Calculated properties

FePt4Ni3 (I4/mmm), (100) surface, 3.8 Å film
functional: hybrid DFT (HSE06)
density of states within about 0.2 eV of the Fermi energy: 0.492 states/eV per atom
highest spin moment of any atom: 3.693 μB

(10-10) AuPd2Sc3Mg3 surface (P-62m, hexagonal), 12.4 Å film
functional: DFT-PBEsol
E_vac − EF: 3.55 eV

RuWB4 (P-6m2, hexagonal)
functional: hybrid DFT (HSE06)
density of states within about 0.2 eV of the Fermi energy: 0.246 states/eV per atom

Cd2SeTe (Pmn21, orthorhombic)
functional: r²SCAN+rVV10
calculated direct band gap: 0.814 eV

RuFeK2O6 (R3m, rhombohedral)
functional: DFT (r2SCAN)
remark: doubtful: the cell and its end members may not have kept one structure
ΔH_mix relative to KRuO3 (R-3m) and KFeO3 (R-3m): -64.80 meV per atom

Nb5S2 (P-1, triclinic), neutral C in an interstitial position (C_i), 28-atom cell
functional: HSEsol
density of states within about 0.4 eV of the Fermi energy: 0.532 states/eV per atom

CdZn5Se4Te2 (Cm), Hg substituting for Zn (site 5 of 5), 1 in 15
functional: evGW0@r²SCAN
calculated largest gap near EF: 1.618 eV
calculated ε(lowest unoccupied) − ε(highest occupied): 1.618 eV

Zr2Hf6CN7 (Pmmm, orthorhombic), neutral Hf vacancy (VHf) (site 1 of 4), 32-atom cell
functional: AM05
density of states within about 0.4 eV of the Fermi energy: 0.251 states/eV per atom

Ag4LaBa3 (P4/mmm, tetragonal)
functional: r²SCAN+rVV10
density of states within about 0.4 eV of the Fermi energy: 0.807 states/eV per atom

MoPt3 (I4/mmm), (100) surface, 5.8 Å film
functional: PET-MAD-S 1.6 (machine-learned potential)
surface energy γ: 2.57 J/m^2

ScCl (R-3m), sheet, 1 layer
functional: HSE06+D3(BJ)
density of states within about 0.2 eV of the Fermi energy: 1.066 states/eV per atom

InGeBr3 (R-3, rhombohedral)
functional: optB88-vdW
hole conductivity effective mass (directional harmonic mean): 0.445 m_0

phenacite-type Ge3N4, Fe substitutional on Ge (FeGe), 1 in 18
functional: r²SCAN+rVV10
substitution energy E_sub: 2.13 eV

Sc6Sb3AsSe2 (C2/m), neutral Se-on-Sc antisite (site 1 of 2), 36-atom cell, from the pure elements
functional: PET-OMat-S (machine-learned potential)
E_f: 2.99 eV

(10-10) ZnPdY surface (P-62m, hexagonal), 6.2 Å film
functional: r²SCAN+D3(BJ)
calculated Eg: 0.00 eV

In3P2Sb (P3m1, trigonal), neutral P on the Sb site (PSb) (site 1 of 2), 48-atom cell
functional: rev-vdW-DF2
calculated ε(lowest unoccupied) − ε(highest occupied): 0.000 eV

Zn2STe (Cm, monoclinic)
functional: DFT (r2SCAN)
calculated largest gap near EF: 0.712 eV
calculated ε(lowest unoccupied) − ε(highest occupied): 0.712 eV
observed: ZnS0.5Te0.5 (alloy): band gap 2.36 eV

Zn2Nb8C4AsP (Imm2, orthorhombic)
functional: DFT (r2SCAN)
density: 7.471 g/cm3
mean nearest-neighbour distance: 2.323 Å
lattice constant a: 3.244 Å
b-axis lattice constant: 25.06 Å
lattice parameter c: 5.620 Å
avg. distance from P to its 6 NNs: 2.570 Å

Ti4InSnC2 (P-6m2), (11-20) surface, 7.8 Å film
functional: DFT (LDA)
E_vac − EF: 3.73 eV

NaAsS2 (C2/c), (100) surface, 13.2 Å film
functional: DFT (r2SCAN)
VBM depth below vacuum: 5.21 eV

AlInPAs (I212121, orthorhombic), neutral F in an interstitial position (F_i), 32-atom cell, from the pure elements
functional: SevenNet-l3i5 (machine-learned potential)
E_f: -2.53 eV

Ni4Cu (I4/mmm)
functional: MACE-MPA-0 (machine-learned potential)
elastic stiffness constant C44: 124.5 GPa
νH: 0.309
aggregate compressional wave velocity VP: 5.783 km s⁻¹
transverse elastic wave velocity in the polycrystal: 3.041 km s⁻¹
Debye temperature (elastic): 453.4 K

CuCoTi6 (I4/mmm, tetragonal)
functional: DFT (LDA)
density of states within about 0.2 eV of the Fermi energy: 1.034 states/eV per atom

CaF2-type Al2Pt, Hg substitutional on Al (HgAl), 1 in 16
functional: DFT (r2SCAN)
remark: doubtful
substitution energy E_sub: 1.92 eV